At the DFT-PBE level, Hg2STe (space group R-3m) shows a density of states within about 0.2 eV of the Fermi level of 0.517 states/eV per atom and a mean Fermi velocity of 5.933 10⁵ m/s. At the r²SCAN+rVV10 level, Pb2SiGe3 (space group P3m1) (constrained to the Sn2SiGe3 lattice) shows a density of states within about 0.2 eV of the Fermi level of 0.090 states/eV per atom. According to revTPSS, rock salt hafnium nitride (space group Fm-3m) has a density of states within about 0.2 eV of the Fermi level of 0.302 states/eV per atom and a mean Fermi velocity of 10.99 10⁵ m/s. According to DFT-PBEsol, Ni3Ag3GaBi (space group Pmm2) (at a pressure of 5 GPa) has a density of states within about 0.2 eV of the Fermi level of 0.549 states/eV per atom.